DFT results

[LDA] MgScCuAg3 in R3m, no. 160 (remark: doubtful: it includes the strain energy of another functional's geometry): alloy formation enthalpy from the F-43m parent compounds MgScCu4 and MgScAg4 = 20.39 meV per atom